DFT results

A C atom (in C3NiO3; bonded to O and Ni; one of 2 alike) of the adsorbed product of the step Ni(CO)4 → Ni(CO)3* + CO on hydroxylated monoclinic HfO2(-111), with 2.3 terminal OH and 2.3 bridging OH per nm² (coverage 0.76 per nm²) was studied in PBEsol ΔSCF on r2SCAN+rVV10 geometries (remark: not checked against measurements; the product may have lower forms; less sure, as electrons probably drifted into a level that the hole pulls down), where its C 1s binding energy shift relative to C bonded to O and Ni in gas-phase Ni(CO)4 equals -1.65 eV.

Within r2SCAN ΔSCF on r2SCAN+rVV10 geometries, a C atom (in C2H2; bonded to H and C, and to C of the surface) of reacted C2H2 (turned into C3H5 (with CH3 from the slab, on Si)) on α-cristobalite SiO2(101) with OSiMe3 and OH coverages of 2.4 and 2.4 nm⁻² (coverage 0.61 per nm²) (remark: not checked against measurements; one of several forms of this termination; other products may be lower) is found to have a C 1s core-level shift (CLS) referenced to the C with H and C as bonded neighbors in isolated gas-phase C2H2 of -2.09 eV, a ΔBE_i(C 1s) vs. gas-phase C2H2, C bonded to H and C of -0.24 eV and a screening part of the C 1s BE shift vs. the C with H and C neighbors in gaseous C2H2 of -1.85 eV.

A C atom (in C10H14IrO4; bonded to 3 H and C; C-C 1.52 Å; one of 2 alike) of the adsorbed product of the step O-H* + Ir(acac)3 → O-Ir(acac)2* + Hacac on hydroxylated α-Al2O3 (0001) facet with bridge-bonded OH at a surface concentration of 15.3/nm² (coverage 0.73 per nm²) was studied in PBEsol ΔSCF on r2SCAN+rVV10 geometries (remark: not checked against measurements; the product may have lower forms), where its core-level C 1s binding-energy shift (relative to C bonded to 3 H and C in gaseous Ir(acac)3) equals -1.39 eV.

A C atom (in C6H6N; bonded to H and 2 C, and to 2 W of the surface) of the adsorbed product of the step aniline → NHPh* + H* (aniline dissociates at a bond to H) on bare W(110) (coverage 0.88 per nm²) was studied in RPBE ΔSCF on r2SCAN+rVV10 geometries (remark: not checked against measurements; the product may have lower forms), where its core-level C 1s binding-energy shift (relative to C bonded to H and 2 C in gaseous aniline, C-C 1.39 to 1.40 Å, after adding the adsorbate-free surface's work function) equals -0.61 eV.

Within PBEsol ΔSCF on r2SCAN+rVV10 geometries, a C atom (in C5H7O2; bonded to O and 2 C; one of 2 alike) of reacted acetylacetone (enol) (split into C5H7O2 (on Ga) and H (on O)) on adsorbate-free β-Ga2O3(010) (coverage 0.73 per nm²) (remark: not checked against measurements; the surface is metastable, as it has a lower form; other products may be lower; less sure, as electrons probably drifted into a level that the hole pulls down) is found to have a C 1s CLS relative to the C bonded to O and 2 C in gas-phase acetylacetone (Hacac), with C–O bond 1.25 Å and C–C bonds 1.43 to 1.50 Å of 0.33 eV.

Within PBEsol ΔSCF on HSE06 geometries, a C atom (bonded to 1 H at 1.09 Å and 3 Si at 1.86 to 1.90 Å; bonded to the added H; 2.2 Å into the 4H-SiC from the interface) at a Si vacancy with added 2 H (charge 0; 2.1 Å into the 4H-SiC from the interface) in a stack of SiO2 on a 4H-SiC(11-20) substrate (remark: atoms' shifts narrowly missed their lab check; one small model of the interface) is found to have a C 1s chemical shift relative to the same atom in the absence of the defect of -0.16 eV, an initial-state C 1s binding energy shift relative to the same atom in the defect-free structure of -0.37 eV and a C 1s chemical shift due to final-state effects, relative to the same atom in the defect-free system of 0.21 eV.

A C atom (bonded to 3 H and C) of intact adsorbed EtCOOH on bare Ge(100) slab with p(2×2) dimer buckling (coverage 0.78 per nm²) was studied in r2SCAN ΔSCF on r2SCAN+rVV10 geometries (remark: not checked against measurements), where its C 1s binding energy shift referenced to gas-phase C2H5COOH (C bonded to 3 H and C) equals -0.74 eV, its initial-state part of the C 1s shift (relative to C bonded to 3 H and C in gaseous EtCOOH) equals 0.80 eV and its final-state (screening) part of the C 1s shift (relative to C bonded to 3 H and C in gaseous EtCOOH) equals -1.54 eV.

A C atom (bonded to 3 H and C) of intact adsorbed EtSH on bare Ta(110) surface (coverage 0.81 per nm²) was studied in PBEsol ΔSCF on r2SCAN+rVV10 geometries (remark: not checked against measurements; at best metastable, as a reacted form is lower; a charge-transfer final state, so the main line may lie higher), where its core-level C 1s binding-energy shift (relative to C bonded to 3 H and C in gaseous EtSH, after adding the adsorbate-free surface's work function) equals -0.89 eV.

Within r2SCAN ΔSCF on r2SCAN+rVV10 geometries, a C atom (bonded to 2 H, C and Zn) of intact adsorbed ZnEt2 on hydroxylated monoclinic ZrO2(-111), with 4.5 bridging OH per nm² (coverage 0.75 per nm²) (remark: not checked against measurements; a bond of the surface opens) is found to have a C 1s CLS relative to C bonded to 2 H, C and Zn in gas-phase DEZ of -1.49 eV, an initial-state contribution to the C 1s core-level shift relative to C bonded to 2 H, C and Zn in gas-phase ZnEt2 of -0.20 eV and a final-state (screening) part of the C 1s shift (relative to C bonded to 2 H, C and Zn in gaseous ZnEt2) of -1.29 eV.

Within r2SCAN ΔSCF on r2SCAN+rVV10 geometries, a C atom (in C9H9O3Ru; bonded to 2 H, C and Ru; C-C 1.43 Å, C-Ru 2.18 Å) of the adsorbed product of the step Ru(dmbd)(CO)3 → C9H9O3Ru* + H* (Ru(dmbd)(CO)3 dissociates at a C-H bond of one of the diene's methyls; dmbd = 2,3-dimethylbutadiene) on 0.25 ML O(fcc)/Pt(111)-(2×2) (coverage 0.94 per nm²) (remark: not checked against measurements; the program warned about the relaxation's electronic state; the product may have lower forms) is found to have a core-level C 1s binding-energy shift (relative to C bonded to 2 H, C and Ru in gaseous Ru(dmbd)(CO)3, after adding the adsorbate-free surface's work function) of -0.20 eV, an initial-state part of the C 1s shift (relative to C bonded to 2 H, C and Ru in gaseous Ru(dmbd)(CO)3, after adding the adsorbate-free surface's work function) of 1.81 eV and a final-state (screening) part of the C 1s shift (relative to C bonded to 2 H, C and Ru in gaseous Ru(dmbd)(CO)3, after adding the adsorbate-free surface's work function) of -2.01 eV.

A C atom (bonded to 3 H and N; one of 4 alike) of intact adsorbed W(NtBu)2(NMe2)2 on bare Cu(111) (coverage 0.67 per nm²) was studied in RPBE ΔSCF on r2SCAN+rVV10 geometries (remark: not checked against measurements), where its core-level C 1s binding-energy shift (relative to C bonded to 3 H and N in gaseous W(NtBu)2(NMe2)2, after adding the adsorbate-free surface's work function) equals -0.70 eV.

A C atom (bonded to 3 H and C; one of 6 alike) of intact adsorbed SiH2(NHtBu)2 on bare MgO(100) (coverage 0.71 per nm²) was studied in r2SCAN ΔSCF on r2SCAN+rVV10 geometries (remark: not checked against measurements), where its core-level C 1s binding-energy shift (relative to C bonded to 3 H and C in gaseous SiH2(NHtBu)2) equals -0.86 eV, its initial-state part of the C 1s shift (relative to C bonded to 3 H and C in gaseous SiH2(NHtBu)2) equals 0.00 eV and its final-state (screening) part of the C 1s shift (relative to C bonded to 3 H and C in gaseous SiH2(NHtBu)2) equals -0.86 eV.